DFT results

Q: What does r2SCAN give for Mn3Pd5 (Cmmm)?
A: The formation energy is -0.5 eV/atom.

Task: estimate the r2SCAN result for Nd2Zn6Ge3 (P-62m).
Answer: formation energy -0.5 eV/atom

Q: What does r2SCAN+rVV10 give for LiTl4F5 (P-1)?
A: The formation energy is -2.1 eV/atom.

Task: estimate the r2SCAN result for Ti3MoN4 (Pm-3m).
Answer: formation energy -1.5 eV/atom